Calculated properties

formula & symmetry & case & functional & HSE06 band gap of the underlying bands, including spin–orbit coupling [eV] \\
\hline
PbSb2Te4 & R-3m & temperature: 600, bands: hse06, carriers: holes, doping: 19 & r2SCAN's bands fitted to HSE06's (with spin-orbit coupling) & 0.12 \\
ZnSiAsP & I212121 & - & r2SCAN's bands fitted to HSE06's (with spin-orbit coupling) & 1.77 \\
monoclinic NaCu$_3$TiSe$_4$ & Cm & - & r2SCAN's bands fitted to HSE06's (with spin-orbit coupling) & 1.95 \\
rhombohedral As$_2$Te$_2$Se & R$\bar{3}$m & temperature: 900, bands: hse06, carriers: electrons, doping: 19 & r2SCAN's bands fitted to HSE06's (with spin-orbit coupling) & 0.62 \\